Calculated properties

calcite-type GaBO3 in No. 167 / r2SCAN+rVV10 / elastic stiffness c33: 302.3 GPa / elastic stiffness c44: 96.70 GPa / Poisson's ratio (Voigt–Reuss–Hill average): 0.270 / v_L (polycrystal): 8.705 km s⁻¹ / isotropic aggregate V_S: 4.887 km s⁻¹ / θ_D from the mean sound velocity: 793.2 K